DFT results

Ag2Mg3Li3 (Amm2), +1% (001) biaxial strain by PET-OMat-S (machine-learned potential) → volume 18.8 Å³/atom
TaSiC2 (Pmm2) by rev-vdW-DF2 → volume 11.7 Å³/atom